Calculated properties

At the HSE06 on r2SCAN geometries level, an O atom (bonded to 2 In and 2 Zn at 1.98 to 2.34 Å) in a-In-Zn-O (cation ratio In:Zn = 2:1) (defect-free, quenched sample 2) (remark: such values missed their lab check; a learned potential made the glass) shows an oxygen-17 quadrupolar coupling C_Q of -2.71 MHz.

At the DFT (r2SCAN) level, an O atom (bonded to 3 In and 1 Zn at 2.13 to 2.25 Å) in a-InGaZnO (In:Ga:Zn = 10:1:1) (defect-free, quenched sample 1) (remark: such values missed their lab check; a learned potential made the glass) shows an oxygen-17 quadrupolar coupling C_Q of 1.99 MHz and an EFG tensor asymmetry of 0.33.

At the LAK on r2SCAN geometries level, an O atom (bonded to 3 In; to 4 In without the defect; 2.81 Å from the defect) at an O vacancy (charge +2; the missing O was bonded to 3 In; nearest metals In at 2.2 Å, In at 2.3 Å, In at 2.3 Å, In at 3.6 Å and In at 3.6 Å) in amorphous In-Ga oxide (In:Ga = 3:1) (remark: such values missed their lab check; a learned potential made the glass; the sign means little, as η is near 1) shows an oxygen-17 quadrupolar coupling C_Q of 3.55 MHz.

According to LAK on r2SCAN geometries, an O atom (bonded to 3 In; 3.28 Å from the defect) at an O vacancy holding one H (charge +1; as H on metal; the missing O was bonded to 2 In and 1 Ga; nearest metals Ga at 1.9 Å, In at 2.1 Å, In at 2.5 Å, Ga at 3.5 Å and In at 3.5 Å) in amorphous InGaZnO4 quenched at 270 K/ps (remark: such values missed their lab check; a learned potential made the glass) has an oxygen-17 quadrupolar coupling C_Q of 3.73 MHz.

At the r2SCAN with semicore states level, an O atom (bonded to 2 Ga and 1 Zn at 1.82 to 1.96 Å) in a-Ga-Zn-O (cation ratio Ga:Zn = 5:1) (defect-free, quenched sample 1) (remark: such values missed their lab check; a learned potential made the glass) shows an oxygen-17 quadrupolar coupling C_Q of 4.56 MHz.

According to LAK on r2SCAN geometries, an O atom (bonded to 3 Ga; 3.93 Å from the defect) at an O vacancy (charge +2; the missing O was bonded to 3 Ga; nearest metals Ga at 2.2 Å, Ga at 2.4 Å, Ga at 2.7 Å, Ga at 3.4 Å and Ga at 3.5 Å) in a-Ga2O3 (remark: such values missed their lab check; a learned potential made the glass) has an oxygen-17 quadrupolar coupling C_Q of 4.69 MHz.

According to DFT (r2SCAN), an O atom (bonded to 1 In, 1 Ga and 2 Zn; 3.88 Å from the defect) at an O vacancy holding two H (charge 0; as two H on metals; the missing O was bonded to 3 In; nearest metals In at 2.0 Å, In at 2.2 Å, In at 2.3 Å, Ga at 3.0 Å and Zn at 3.1 Å) in a-InGaZnO (In:Ga:Zn = 4:2:3) (remark: such values missed their lab check; a learned potential made the glass) has an oxygen-17 quadrupolar coupling C_Q of 3.86 MHz and an EFG tensor asymmetry of 0.60.

At the DFT (r2SCAN) level, an O atom (bonded to 4 In; 2.91 Å from the defect) at an O vacancy holding one H (charge +1; as H on metal; the missing O was bonded to 1 In and 3 Zn; nearest metals Zn at 2.0 Å, Zn at 2.1 Å, Zn at 2.4 Å, In at 2.5 Å and In at 3.0 Å) in a-InGaZnO (In:Ga:Zn = 3:1:1) (remark: such values missed their lab check; a learned potential made the glass) shows an oxygen-17 quadrupolar coupling C_Q of 3.26 MHz and an EFG tensor asymmetry of 0.86.

At the HSE06 on r2SCAN geometries level, an O atom (of a hydroxyl; neighbours In at 2.23 Å (which has 5 O), In at 2.27 Å (6 O), In at 2.43 Å (6 O); H at 0.980 Å; 0.98 Å from the defect) at an O vacancy holding two H (charge +2; as one H on metal and a hydroxyl; the missing O was bonded to 2 In and 1 Ga; nearest metals Ga at 1.9 Å, In at 2.3 Å, In at 2.3 Å, Ga at 3.6 Å and In at 3.7 Å) in a-In-Ga-O (cation ratio In:Ga = 1:1) (remark: such values missed their lab check; a learned potential made the glass) shows an oxygen-17 quadrupolar coupling C_Q of -5.17 MHz and an EFG tensor asymmetry of 0.82.

According to HSE06 on r2SCAN geometries, an O atom (bonded to 3 In; to 4 In without the defect; 2.53 Å from the defect) at interstitial H (charge -1; as a hydroxyl; nearest metals Ga at 2.5 Å, Ga at 2.6 Å, In at 2.7 Å, In at 2.7 Å and In at 2.8 Å) in a-InGaZnO (In:Ga:Zn = 2:1:1) (remark: such values missed their lab check; a learned potential made the glass; metals trap two of the electrons, and in HSE06 such forms are almost never as stable as charge +1; includes a lasting rearrangement of the glass; the sign means little, as η is near 1) has an oxygen-17 quadrupolar coupling C_Q of 4.54 MHz.

According to DFT (r2SCAN), an O atom (bonded to 1 In, 1 Ga and 2 Zn; 2.87 Å from the defect) at interstitial H (charge -1; as H on metal; nearest metals Zn at 1.6 Å, In at 2.0 Å, Zn at 3.0 Å, Ga at 3.1 Å and Zn at 3.2 Å) in a-InGaZnO (In:Ga:Zn = 5:1:6) (remark: such values missed their lab check; a learned potential made the glass; usually not the lowest form at this charge) has an oxygen-17 quadrupolar coupling C_Q of 2.83 MHz and an EFG tensor asymmetry of 0.47.

At the DFT (r2SCAN) level, an O atom (bonded to 3 In at 2.04 to 2.18 Å) in a-In2O3 (defect-free, quenched sample 1) (remark: such values missed their lab check; a learned potential made the glass) shows an oxygen-17 quadrupolar coupling C_Q of 3.43 MHz and an EFG tensor asymmetry of 0.52.

According to DFT (r2SCAN), an O atom (bonded to 1 In and 3 Zn; 3.70 Å from the defect) at interstitial H (charge -1; as a hydroxyl; nearest metals Zn at 2.4 Å, Ga at 2.5 Å, In at 2.7 Å, In at 2.7 Å and In at 2.7 Å) in a-InGaZnO (In:Ga:Zn = 2:1:3) (remark: such values missed their lab check; a learned potential made the glass; metals trap two of the electrons, and in HSE06 such forms are almost never as stable as charge +1; includes a lasting rearrangement of the glass) has an oxygen-17 quadrupolar coupling C_Q of -2.97 MHz and an EFG tensor asymmetry of 0.73.

According to LAK on r2SCAN geometries, an O atom (bonded to 4 Zn; 3.10 Å from the defect) at interstitial H (charge -1; as H on metal; nearest metals Zn at 1.7 Å, Zn at 1.8 Å, Zn at 2.5 Å, Zn at 2.6 Å and Zn at 3.0 Å) in amorphous In-Zn oxide (In:Zn = 1:3) (remark: such values missed their lab check; a learned potential made the glass; usually not the lowest form at this charge; includes a lasting rearrangement of the glass) has an oxygen-17 quadrupolar coupling C_Q of 3.18 MHz.

At the HSE06 on r2SCAN geometries level, an O atom (bonded to 2 Ga and 1 Zn; 3.30 Å from the defect) at interstitial H (charge +1; as a hydroxyl; nearest metals Ga at 2.3 Å, Zn at 2.4 Å, Ga at 2.5 Å, Zn at 2.7 Å and Ga at 2.9 Å) in a-InGaZnO (In:Ga:Zn = 1:2:1) (remark: such values missed their lab check; a learned potential made the glass) shows an oxygen-17 quadrupolar coupling C_Q of 5.70 MHz.

According to HSE06 on r2SCAN geometries, an O atom (bonded to 1 In and 3 Zn at 1.93 to 2.12 Å) in a-InGaZnO (In:Ga:Zn = 1:3:6) (defect-free, quenched sample 3) (remark: such values missed their lab check; a learned potential made the glass) has an oxygen-17 quadrupolar coupling C_Q of 1.89 MHz.

At the DFT (r2SCAN) level, an O atom (bonded to 4 In; 3.05 Å from the defect) at an O vacancy (charge +2; the missing O was bonded to 2 In and 2 Zn; nearest metals Zn at 2.1 Å, In at 2.3 Å, In at 2.5 Å, Zn at 3.0 Å and Zn at 3.1 Å) in amorphous In-Zn oxide (In:Zn = 1:1) (remark: such values missed their lab check; a learned potential made the glass) shows an oxygen-17 quadrupolar coupling C_Q of -1.81 MHz and an EFG tensor asymmetry of 0.63.

According to DFT (r2SCAN), an O atom (neighbours In at 2.00 Å (which has 4 O), In at 2.03 Å (5 O), In at 2.19 Å (5 O); 3.04 Å from the defect) at an O vacancy (charge +2; the missing O was bonded to 1 In and 2 Zn; nearest metals In at 2.4 Å, Zn at 2.4 Å, Zn at 2.7 Å, In at 3.6 Å and In at 3.7 Å) in amorphous In-Zn oxide (In:Zn = 5:1) (remark: such values missed their lab check; a learned potential made the glass) has an oxygen-17 quadrupolar coupling C_Q of 5.84 MHz and an EFG tensor asymmetry of 0.52.

According to HSE06 on r2SCAN geometries, an O atom (bonded to 1 Ga and 3 Zn; to 4 Zn without the defect; 3.45 Å from the defect) at interstitial H (charge +1; as a hydroxyl; nearest metals Ga at 2.5 Å, Zn at 2.7 Å, In at 2.8 Å, Ga at 3.4 Å and Ga at 3.4 Å) in a-InGaZnO (In:Ga:Zn = 1:3:2) (remark: such values missed their lab check; a learned potential made the glass) has an oxygen-17 quadrupolar coupling C_Q of 5.26 MHz.

According to DFT (r2SCAN), an O atom (bonded to 2 In and 1 Ga at 1.89 to 2.12 Å) in a-InGaZnO (In:Ga:Zn = 2:2:1) (defect-free, quenched sample 5) (remark: such values missed their lab check; a learned potential made the glass) has an oxygen-17 quadrupolar coupling C_Q of 4.80 MHz and an EFG tensor asymmetry of 0.45.

According to LAK on r2SCAN geometries, an O atom (neighbours Zn at 1.99 Å (which has 4 O), In at 2.13 Å (5 O), In at 2.15 Å (5 O), In at 2.19 Å (5 O); 2.43 Å from the defect) at an O vacancy holding one H (charge +1; as H on metal; the missing O was bonded to 3 In and 1 Zn; nearest metals In at 2.0 Å, In at 2.4 Å, In at 2.5 Å, Zn at 2.9 Å and In at 3.4 Å) in a-InGaZnO (In:Ga:Zn = 5:1:3) (remark: such values missed their lab check; a learned potential made the glass; the structure isn't a minimum in HSE06; the sign means little, as η is near 1) has an oxygen-17 quadrupolar coupling C_Q of 1.46 MHz and an EFG tensor asymmetry of 0.76.

At the HSE06 on r2SCAN geometries level, an O atom (bonded to 1 In, 1 Ga and 2 Zn; 3.34 Å from the defect) at interstitial H (charge +1; as a hydroxyl; nearest metals Ga at 2.4 Å, Zn at 2.5 Å, Zn at 2.6 Å, Zn at 2.8 Å and Ga at 2.9 Å) in a-InGaZnO (In:Ga:Zn = 1:1:2) (remark: such values missed their lab check; a learned potential made the glass) shows an oxygen-17 quadrupolar coupling C_Q of 3.32 MHz.

At the HSE06 on r2SCAN geometries level, an O atom (bonded to 2 In and 1 Zn; 3.77 Å from the defect) at interstitial H (charge -1; as H on metal; nearest metals Zn at 1.7 Å, Ga at 1.8 Å, In at 2.6 Å, Ga at 3.2 Å and Zn at 3.2 Å) in a-InGaZnO (In:Ga:Zn = 3:1:2) (remark: such values missed their lab check; a learned potential made the glass; usually not the lowest form at this charge) shows an oxygen-17 quadrupolar coupling C_Q of 4.40 MHz.

According to HSE06 on r2SCAN geometries, an O atom (bonded to 1 Ga and 3 Zn; 2.76 Å from the defect) at an O vacancy holding one H (charge -1; as H on metal; the missing O was bonded to 2 Ga and 1 Zn; nearest metals Zn at 1.6 Å, Ga at 1.8 Å, Zn at 3.0 Å, Ga at 3.2 Å and Zn at 3.3 Å) in a-Ga-Zn-O (cation ratio Ga:Zn = 1:2) (remark: such values missed their lab check; a learned potential made the glass; metals trap two of the electrons, and in HSE06 such forms are almost never as stable as charge +1) has an oxygen-17 quadrupolar coupling C_Q of -3.08 MHz.

At the HSE06 on r2SCAN geometries level, an O atom (bonded to 4 In at 2.10 to 2.31 Å) in a-InGaZnO (In:Ga:Zn = 2:3:1) (defect-free, quenched sample 2) (remark: such values missed their lab check; a learned potential made the glass; the sign means little, as η is near 1) shows an oxygen-17 quadrupolar coupling C_Q of -2.54 MHz.

At the DFT (r2SCAN) level, an O atom (neighbours Zn at 1.95 Å (which has 4 O), Zn at 2.12 Å (5 O), In at 2.16 Å (5 O), In at 2.17 Å (5 O); 3.87 Å from the defect) at interstitial H (charge -1; as H on metal; nearest metals Zn at 1.6 Å, In at 2.0 Å, Zn at 2.3 Å, Zn at 2.8 Å and In at 3.3 Å) in a-In-Zn-O (cation ratio In:Zn = 1:2) (remark: such values missed their lab check; a learned potential made the glass; usually not the lowest form at this charge) shows an oxygen-17 quadrupolar coupling C_Q of 1.87 MHz and an EFG tensor asymmetry of 0.38.

At the DFT (r2SCAN) level, an O atom (bonded to 2 In and 1 Ga at 1.87 to 2.05 Å) in amorphous In-Ga oxide (In:Ga = 1:2) (defect-free, quenched sample 1) (remark: such values missed their lab check; a learned potential made the glass) shows an oxygen-17 quadrupolar coupling C_Q of 5.22 MHz and an EFG tensor asymmetry of 0.62.